Calculated properties

When Gd2 Mn1 O7 Sb1 [Imma] is calculated with r2SCAN+U, the E above hull is 9 meV atom⁻¹, the crystal density is 7.29 g/cc and the spin-orbit-corrected formation energy per atom is -2.814 eV/atom.

When C₂₄H₄₂Br₂N₂S₂Si₂ [P1̄] is calculated with r2SCAN+rVV10 shifted to the HSE06 gap, the real part of the refractive index at 589 nm with the electric field 41° off the a axis is 1.63, the RI at 589 nm (vibration direction 16° from b) is 1.84 and the 589 nm refractive index for polarization 49° off the c-axis is 1.96.

When B3 Co1 Mo3 [Cmcm] is calculated with DFT (r2SCAN), the formation energy per atom is -0.48 eV/atom.

When Cs1 Si1 Te3 [Cc] is calculated with r2SCAN+rVV10, the incompressibility is 14 GPa.